Computed values

formula; space group; system; method; remark; calculated direct gap E_g,dir [eV]; measured
TaSbO5; Pm; -4.5% biaxial strain in the (001) plane; HSE06@PBE; -; 4.443; -
Hf3ZrS5Se3; Pm; +3% uniaxial strain along [100]; HSE06 hybrid DFT; -; 1.216; -
Zn2SSe; Pmn21, orthorhombic; +1.6% equibiaxial strain in (010), other strain components zero; vdW-DF-cx; -; 1.503; -
InGa3PAs3; Pmm2; -1.5% uniaxial strain along [010]; HSE03; -; 0.821; -
MoSSe; -; two-dimensional crystal; HSE03; -; 1.954; -
BeZnS2; P3m1, trigonal; (0001) biaxial strain, ε = -3%; GLLB-SC; -; 4.631; -
LaNaO2; R-3m, rhombohedral; in the LaCuO2 lattice; B3LYP; -; 3.450; -
PbSe; Cmcm; at 2 GPa; HSE06@PBE; doubtful: the k-points may have missed a band edge, or a crossing of bands; 1.103; PbSe (rocksalt, Fm-3m) at ambient pressure: smallest direct gap = 0.29 eV (300 K, direct)
quartz-type BeF2; P3121, trigonal; -; r2SCAN0; -; 12.07; -
PbSn3O4; -; two-dimensional crystal; HSE06@PBE; -; 3.743; -
NaBa4Sb3O; I4/mcm, tetragonal; -; DFT (PBE); -; 0.941; -
PbSnSTe; R3m, rhombohedral; -; DFT (PBEsol); doubtful: the gap is so narrow that the bands may be crossed or inverted; 0.140; -
Ca3H2I4; I4/mmm; at 3 GPa; r2SCAN meta-GGA; -; 2.765; -
SnSrHf2O6; P4/mmm, tetragonal; at a pressure of 12 GPa; mBJ; -; 3.805; -
zinc-blende ZnSe; F-43m, cubic; -; GW (G₀W₀@PBE); -; 2.365; band gap = 2.67 eV (300 K, direct)
GeSi3; R3m, rhombohedral; +2% equibiaxial strain in (0001), other strain components zero; r2SCAN meta-GGA; -; 1.039; -